Computed values

Calculations on an As atom (bonded to 1 As at 2.52 Å and 2 Ga at 2.52 to 2.55 Å; 1.5 Å from the defect's centre; 0.8 Å into the GaAs from the interface) at an As dangling bond (backed by two Ga) with added Cl (charge 0; 0.5 Å into the GaAs from the interface) in a stack of Al2O3 on As-terminated GaAs(001) with DFT-HSE06 (remark: one small model of the interface; the passivant doesn't stay bonded at the defect; the defect has rebonded away from its first site) yield a ground-state As partial charge from intrinsic atomic orbitals of -0.08 e.